Computed values

PBEsol+D3 run on BaMgBiF (P4/nmm) finished: reciprocal of the direction-averaged inverse hole effective mass = 0.311 mₑ